Calculated properties

crystal & space group & case & theory & lowest ω$_{opt}$(Γ) (< 0 if imaginary) [cm^-1] \\
\hline
MgAs$_2$O$_6$ & P$\bar{3}$1m & -0.8% uniaxial strain along [11-20] & SevenNet-l3i5 (machine-learned potential) & 168.4 \\